Crystal; Symmetry; Case; Theory; Result; experiment
Mn1 Ni1 Sb2; P-3m1, No. 164; -; r²SCAN; E_f -0.2 eV per atom; -
Na3As-type Rb3Sb; -; -; HSE06; "calculated smallest valence-to-conduction band separation at the same k-point 0.70 eV; density ρ 3.16 g/cc"; "Rb3Sb (cubic): density = 3.64 g/cm³ (X-ray density); Rb3Sb (cubic, Li3Bi type, Fm-3m): band gap = 1.0 eV (p-type)"
Na1 P1 S3; P2_1/m, No. 11; -; r²SCAN; bulk modulus B 13 GPa; -
Be1 F4 Li2; Fd-3m, No. 227; -; evGW0; calculated energy gap 14.8 eV; -
C2 Mn1 N2; P4_2nm, No. 102; -; r²SCAN; "density ρ 1.58 g/cc; energy relative to competing phases 370 meV per atom; E_coh 5.49 eV per atom"; -
F1 Lu1 O1; R-3m, No. 166; -; r2SCAN+D4; V/N 12 Å³/atom; -
Pd2 Pt2 Rh1 Zn5; R-3m, No. 166; spin polarization neglected; r²SCAN; "density ρ 12.41 g/cc; E_coh 3.83 eV per atom; D(E_F) 0.323 per eV per atom"; -
Ba2 Lu1 Nb1 O6; C2/m, No. 12; -; DD-r2SCANH with spin-orbit coupling; calculated energy gap 5.3 eV; -
Mn2CrNbO6; R3; -; r²SCAN; total magnetic moment per atom 0.0 μB per atom; -
Cd1 Ga1 Lu1; P6_3mc, No. 186; -; r²SCAN; calculated energy gap 0.0 eV; -
Ag2 K1 S4 V1; I-42m, No. 121; -; PBE; total magnetic moment per atom 0.0 μB per atom; -
TiNbAs; I4/mmm; -; r²SCAN; bulk modulus B 170 GPa; -
OsReO6; P4/mmm; -; r²SCAN; "rigidity modulus 133.7 GPa; Young's modulus 342 GPa"; -
Cr2 F1 O3; Amm2, No. 38; -; HSE06; calculated energy gap 0.8 eV; -
C4 Hf1 Si3; P3m1, No. 156; -; PBE; E_f -0.1 eV per atom; -
TlNiCl3; Pm-3m; -; HSE06+D3; V/N 22 Å³/atom; -
F4 Lu2 Na1 O4 Ta1; I-4, No. 82; -; DD-r2SCANH with spin-orbit coupling; DD-r²SCANH E_g(min. direct) − E_g(fundamental) 0.00 eV; -
Cs1 Sb2 Sn3 V3; P3m1, No. 156; -; r²SCAN; "density ρ 5.81 g/cc; E_coh 3.52 eV per atom; D(E_F) 0.396 per eV per atom"; -
zircon-type NbBO4; -; -; r²SCAN; E_f -2.8 eV per atom; -
Cs2LiFeF6; Fm-3m; -; r2SCAN+U; V/N 16 Å³/atom; -
ErScIr4Si4; P4mm; -; PBE; "rigidity modulus 56 GPa; Young's modulus 153 GPa"; -
KLaCrOsO6; F-43m; -; r²SCAN; total magnetic moment per atom 0.6 μB per atom; -
Li3 Mn1 O5 Sc1; C2/m, No. 12; -; r²SCAN; "largest local moment 2.52 Bohr magnetons; spontaneous magnetization 0.00 T; energy of the lowest non-ferromagnetic order relative to the ferromagnetic state -1 meV per magnetic atom"; -
Ga5 Ni7 Tb6; Cm, No. 8; -; PBE; bulk modulus B 92 GPa; -